Simulation summary

Crystal & System & Method & Shortest S-Pd bond length between adsorbate and surface [Å] \\
\hline
H$_{2}$S on an otherwise clean Pd(111) surface & molecularly adsorbed at 0.95 per nm² & rev-vdW-DF2 & 2.32 \\